Computed values

1. Ba2Pt6AlP (space group R-3m): DFT-r2SCAN occupation n_5p per Ba atom 6.0, occupied Ba 5p band centre relative to E_F -13.36 eV, occupation n_5d per Pt atom 9.1, occupied Pt 5d band centre relative to E_F -3.09 eV, occupation n_3p per Al atom 2.4, occupied Al 3p band centre relative to E_F -3.33 eV
2. cubic AlTi₄Se₄S₄ (space group No. 216): DFT-r2SCAN occupation n_3p per Al atom 1.6, occupation n_3d per Ti atom 2.7, centroid of the occupied Ti 3d PDOS (E_VBM = 0) -2.82 eV, occupation n_4p per Se atom 4.7, centroid of the occupied Se 4p PDOS (E_VBM = 0) -3.25 eV, occupation n_3p per S atom 4.5
3. tetragonal MoPd₃Cu₂ (space group No. 123): DFT-r2SCAN occupation n_4d per Mo atom 5.1, occupied Mo 4d band centre relative to E_F -2.63 eV, occupation n_4d per Pd atom 9.3, occupied Pd 4d band centre relative to E_F -3.15 eV, occupation n_3d per Cu atom 9.8, occupied Cu 3d band centre relative to E_F -2.23 eV
4. trigonal AcAlNpO₆ (space group No. 149): r2SCAN+U occupation n_3p per Al atom 0.6, centroid of the occupied Al 3p PDOS (E_VBM = 0) -3.84 eV, occupation n_6d per Ac atom 0.9, centroid of the occupied Ac 6d PDOS (E_VBM = 0) -2.84 eV, occupation n_5f per Ac atom 0.4, centroid of the occupied Ac 5f PDOS (E_VBM = 0) -2.14 eV
5. Ti2CrFeIr2Al2 (space group P-4m2): DFT-r2SCAN occupation n_5d per Ir atom 8.0, occupied Ir 5d band centre relative to E_F -3.79 eV, occupation n_3p per Al atom 2.5, occupied Al 3p band centre relative to E_F -3.85 eV
6. tetragonal Ti₅CoAs₂ (space group No. 140): DFT-r2SCAN occupation n_3d per Ti atom 3.0, occupied Ti 3d band centre relative to E_F -1.66 eV, occupation n_3d per Co atom 7.8, occupied Co 3d band centre relative to E_F -2.16 eV, occupation n_4s per As atom 1.5, occupied As 4s band centre relative to E_F -12.02 eV
7. orthorhombic In₂Se (space group No. 63): r2SCAN+rVV10 occupation n_5s per In atom 1.3, occupied In 5s band centre relative to E_F -4.80 eV, occupation n_5p per In atom 1.6, occupation n_4p per Se atom 4.5, occupied Se 4p band centre relative to E_F -3.47 eV
8. tetragonal ScPd₅Sn (space group No. 123): DFT-r2SCAN occupation n_3d per Sc atom 1.7, occupied Sc 3d band centre relative to E_F -2.57 eV, occupation n_4d per Pd atom 9.4, occupied Pd 4d band centre relative to E_F -2.85 eV, occupation n_5s per Sn atom 1.4, occupied Sn 5s band centre relative to E_F -7.89 eV
9. hexagonal NbSeS (space group No. 187): r2SCAN+rVV10 occupation n_4d per Nb atom 4.0, occupation n_4p per Se atom 4.3, occupied Se 4p band centre relative to E_F -2.91 eV, occupation n_3p per S atom 4.4, occupied S 3p band centre relative to E_F -3.25 eV
10. orthorhombic (O₂)Bi₂F₆ (space group No. 64): r2SCAN+rVV10 occupation n_2p per F atom 5.6, centroid of the occupied F 2p PDOS (E_VBM = 0) -2.39 eV
11. orthorhombic Zr₂Ti (space group No. 63): DFT-r2SCAN occupation n_4d per Zr atom 3.2, occupied Zr 4d band centre relative to E_F -1.59 eV, occupation n_3d per Ti atom 2.8, occupied Ti 3d band centre relative to E_F -1.26 eV
12. Cu2NiSnS4 (space group C2): DFT-r2SCAN occupation n_5p per Sn atom 2.0, occupation n_3p per S atom 4.8, occupied S 3p band centre relative to E_F -4.36 eV
13. monoclinic Ca₈Pd₂Sb (space group No. 12): DFT-r2SCAN occupation n_4d per Pd atom 9.7, occupied Pd 4d band centre relative to E_F -3.09 eV, occupation n_5s per Sb atom 1.9, occupied Sb 5s band centre relative to E_F -9.47 eV, occupation n_5p per Sb atom 4.9, occupied Sb 5p band centre relative to E_F -2.67 eV
14. V2CoIr9 (space group P4/mmm): DFT-r2SCAN occupation n_3d per V atom 3.8, occupied V 3d band centre relative to E_F -2.69 eV, occupation n_3d per Co atom 7.6, occupied Co 3d band centre relative to E_F -2.97 eV, occupation n_5d per Ir atom 7.9, occupied Ir 5d band centre relative to E_F -3.71 eV
15. rhombohedral Y₈Pt₃AsTe₄ (space group No. 166): r2SCAN+rVV10 occupation n_4d per Y atom 2.0, occupied Y 4d band centre relative to E_F -2.92 eV, occupation n_5d per Pt atom 9.0, occupied Pt 5d band centre relative to E_F -3.72 eV, occupation n_4s per As atom 1.5, occupied As 4s band centre relative to E_F -11.09 eV
16. monoclinic C₁₅H₁₇NO₄ (space group No. 4): r2SCAN+rVV10 occupation n_2p per N atom 3.5, centroid of the occupied N 2p PDOS (E_VBM = 0) -4.15 eV